Simulation summary

When Cu2SiS3 (phase not stated) is measured, the band gap is 2.56 eV. With hybrid DFT (HSE06), we obtain for Cu2SiS3 (space group Cmc2_1, No. 36) a calculated energy band gap of 2.4 eV.